Computed values

An In atom (bonded to 5 O; 3.87 Å from the defect) at an O vacancy (charge +2; the missing O was bonded to 4 In; nearest metals In at 2.1 Å, In at 2.3 Å, In at 2.5 Å, In at 2.6 Å and In at 3.3 Å) in amorphous In-Zn oxide (In:Zn = 2:1) was studied in r2SCAN meta-GGA (remark: such values missed their lab check, which had only other elements; a learned potential made the glass), where its ¹¹⁵In NMR quadrupolar coupling parameter C_Q equals -189 MHz and its quadrupolar asymmetry parameter ηQ equals 0.41.
Within DD-PBE0 on HSE06 geometries, a defect pair of the O self-interstitial and a Nb dopant on a Zr site in m-zirconium dioxide (charge -2, spin 1/2, about C1 symmetry, nucleus: Zr with 8 O at 2.08 to 2.52 Å, 3.39 Å from the atom with the most spin) (remark: not checked against measurements) is found to have an e²qQ/h (⁹¹Zr) of 36.5 MHz.
Within optB88-vdW on rev-vdW-DF2 geometries, an ordered monolayer of the alcohol C18H38O (R-OH → RO* + ½ H2, R = octadecyl) on bare Al(111) (remark: not checked against measurements; a thicker slab binds a little more weakly; a small difference, which magnifies errors) is found to have a differential reaction energy per molecule from 3.63 to 4.15 molecules/nm² (negative = favorable) of -3.7 eV and a differential reaction energy per molecule from 4.15 to 4.84 molecules/nm² (negative = favorable) of -3.2 eV.
Within PW6B95-D3(BJ)//ωB97X-D3(BJ), the pre-reactive complex for the protonolysis reaction Rh(OH)Cl2 + H2O → Rh(OH)2Cl + HCl in the gas phase (2S+1 = 1) (remark: not checked against measurements; a ground state's spin is unsure) is found to have a H − H(separated reactants) at 298 K of -84.8 kJ mol⁻¹.